compound & symmetry & system & method & remark & result \\
\hline
BeCd$_{3}$TeSe$_{3}$ & No. 160 & - & DFT (r2SCAN) & - & aggregate shear-wave velocity V$_{S}$ 1.914 km/s; Debye temperature from elastic constants 213.1 K \\
CoAl & P213 & (001) surface, 9.1 Å film & DFT (LDA) & - & magnetic moment 0.2 μB/atom \\
Ni$_{3}$Ge$_{2}$ & No. 13 & gallium dopant on a germanium site (6-fold site), 1 of 12 replaced & hybrid DFT (HSE06) & - & density of electronic states g(E) within roughly 0.4 eV on either side of the Fermi level 0.338 states/eV per atom \\
Mn$_{2}$Hg$_{5}$(1 0 0) surface & No. 127 & thickness t = 14.6 Å & MACE-MPA-0 (machine-learned potential) & - & γ$_{surf}$ 0.2 J m⁻² \\
Ga$_{4}$AlN$_{3}$P$_{2}$ & No. 5 & zinc dopant on a gallium site (4-fold site), 1 of 12 replaced & r2SCAN+D3(BJ) & - & substitution energy E$_{sub}$ 1.5 eV \\
Mg2Zn4S5N & Cm & close pair & DFT (r2SCAN) & - & pair interaction energy (negative = attractive) -0.011 eV \\
L12 Fe$_{3}$Ga & No. 221 & titanium dopant on a gallium site, 25% Ti doping & DFT (PBEsol) & doubtful & length of lattice vector a 3.604 Å; average distance from the dopant site to its 12 nearest neighbors 2.570 Å; per-atom volume change ΔV/V$_{0}$ 0.481 % \\
BaAgBi(11-20) surface & No. 194 & thickness t = 4.9 Å & DFT (PBEsol) & - & calculated VBM–CBM gap 0.8 eV \\
SrSnS$_{2}$(1 0 0) surface & No. 11 & thickness t = 12.6 Å & r2SCAN+D3(BJ)-ATM & - & E$_{vac}$ − E$_{VBM}$ 4.7 eV \\
ScZr$_{4}$TiSi$_{4}$ & No. 83 & germanium dopant on a silicon site, 1 of 16 replaced & DFT (PBEsol) & - & substitution energy E$_{sub}$ 0.1 eV \\
Cr$_{2}$Fe(0 0 1) surface & No. 69 & thickness t = 11.9 Å & DFT (PBEsol) & - & WF 5.2 eV \\
Ba$_{3}$Mg$_{4}$La(1 1 0) surface & No. 123 & thickness t = 14.6 Å & DFT (r2SCAN) & - & γ$_{surf}$ 0.5 J m⁻² \\
RuCu$_{2}$Al$_{3}$(1 1 0) surface & No. 123 & thickness t = 12.8 Å & HSE12s & - & calculated VBM–CBM gap 0.0 eV \\
Ti$_{2}$TaMoPt$_{4}$Al$_{8}$ & No. 42 & - & hybrid DFT (HSE06) & - & density of electronic states g(E) within roughly 0.4 eV on either side of the Fermi level 0.481 states/eV per atom \\
Te$_{2}$Se & No. 160 & 2D sheet, 1L nanosheet & MACE-MPA-0+D3(BJ) (machine-learned potential) & - & ΔE$_{f}$ 0.2 eV per atom \\
AgCuIn2Se4 & I-42m & (100) surface, 11.8 Å film & r2SCAN+D3(BJ) & - & EA 5.2 eV \\